Compound & Symmetry & Case & Theory & Remark & E$_{vac}$ − E$_{CBM}$ [eV] & lab value \\
\hline
(001)-oriented Mg$_3$WN$_3$ surface & #63 & 4.4 Å thick film & GGA-PBEsol & - & 2.88 & - \\
(100)-oriented BaMgO$_2$ surface & #129 & 5.9 Å thick film & HSE & - & 1.24 & - \\
PtSSe & #6 & ultrathin sheet, 1L & HSE06+D3 & - & 4.24 & - \\
(110)-oriented GaAlNAs surface & #17 & 7.1 Å thick film & HSEsol & doubtful: this k-mesh is coarse for a metal & 3.99 & - \\
Hf$_3$S$_5$Te & #157 & ultrathin sheet, 2L & r2SCAN+D3(BJ) & doubtful & 4.94 & - \\
(311)-oriented BaB$_6$ surface & #221 & 5.1 Å thick film & r²SCAN & - & 2.90 & - \\
(101)-oriented BaAl$_2$Te$_4$ surface & #125 & 13.1 Å thick film & HISS & - & 3.38 & - \\
(010)-oriented Al$_2$O$_3$ surface & #15 & 8.6 Å thick film & DFT-LDA & - & 3.67 & Al2O3 (phase not stated): electron affinity 1.92 eV \\
Ag2HgSiSe3Te & Cm & (010) surface, 4.2 Å film & r2SCAN+SOC & - & 3.68 & - \\
Br6 Li2 Rb1 Sb1 & R$\bar{3}$ & (10$\bar{1}$0)-oriented surface, slab thickness = 7.9 Å & EV93 & - & 4.13 & - \\
(11-20)-oriented La$_2$PdNiSb$_2$ surface & #187 & 4.5 Å thick film & vdW-DF2 & - & 4.00 & - \\
(100)-oriented In$_3$Al$_2$P$_4$As surface & #5 & 18.2 Å thick film & WC & - & 3.99 & - \\
(010)-oriented BaScCuSe$_3$ surface & #11 & 4.0 Å thick film & HSE & - & 2.64 & - \\
(010)-oriented CuNbO$_3$ surface & #2 & 9.0 Å thick film & HSE & - & 3.72 & - \\
(11-20)-oriented BaMgBiH surface & #156 & 4.8 Å thick film & HSE & - & 2.45 & - \\
(11-20)-oriented InAl$_3$P$_2$Sb$_2$ surface & #156 & 10.4 Å thick film & r²SCAN & - & 3.86 & - \\